Computed values

[r²SCAN] YScO3 (space group P6_3/mmc): bulk modulus = 164 GPa
[MACE-MPA-0 (machine-learned potential)] Ni6SbSe2 (space group I4mm): bulk modulus = 120 GPa
[SevenNet-0 (machine-learned potential)] Ca3BaO (space group Pm-3m): bulk modulus = 27 GPa
[PET-OMat-S (machine-learned potential)] ordered In0.375Ga0.5Al0.125Sb (space group Pm): bulk modulus = 41 GPa
[SevenNet-0 (machine-learned potential)] ScCu2InO4 (space group P2/m): bulk modulus = 130 GPa
[PET-MAD-S 1.6 (machine-learned potential)] ordered Hf0.25Zr0.5Ti0.25N (space group Pmm2): bulk modulus = 238 GPa
[MACE-MPA-0 (machine-learned potential)] Bi4PO4Br (space group C2/m): bulk modulus = 40 GPa
[MACE-MPA-0 (machine-learned potential)] ScBiFe2O6 (space group C2/m): bulk modulus = 140 GPa
[BLYP] rock-salt HfN (space group Fm-3m): bulk modulus = 249 GPa [experiment: bulk modulus = 306 GPa (rock salt, from single-crystal elastic constants)]
[GFN1-xTB (tight binding)] Al7P6As (space group Cm): bulk modulus = 70 GPa
[SevenNet-l3i5 (machine-learned potential)] FeCoC2O6 (space group R-3): bulk modulus = 112 GPa
[MACE-MPA-0 (machine-learned potential)] TiFePt3Ni3 (space group P-4m2): bulk modulus = 222 GPa
[EAM (force field)] PdPtNi6 (space group P4/mmm): bulk modulus = 191 GPa
[PBEsol] RuAs2 (space group Pnnm), on the lattice of FeAs2: bulk modulus = 289 GPa
[LDA] fluorite-type AuIn2: bulk modulus = 87 GPa
[MACE-MPA-0 (machine-learned potential)] B1 YSb, on the lattice of YBi: bulk modulus = 46 GPa [experiment: unstrained YSb (NaCl type, Fm-3m): bulk modulus = 66 GPa]
[MACE-MPA-0 (machine-learned potential)] InCu7O4 (space group C2/m): bulk modulus = 66 GPa
[PET-OMAD-S (machine-learned potential)] TaVGe2Si2 (space group Cm): bulk modulus = 159 GPa
[PBE] ZrPtGe (space group F-43m): bulk modulus = 145 GPa
[SevenNet-0 (machine-learned potential)] ordered In0.5GaAl0.5S3 (space group R3): bulk modulus = 74 GPa
[optB88-vdW] NbNiSi (space group F-43m): bulk modulus = 175 GPa
[CHGNet 0.3.0 (machine-learned potential)] inverse perovskite Ba3PbO: bulk modulus = 33 GPa
[PET-OMat-S (machine-learned potential)] Mn3CoB4 (space group Pm): bulk modulus = 248 GPa
[GFN1-xTB (tight binding)] InGaAlP3 (space group Cm): bulk modulus = 72 GPa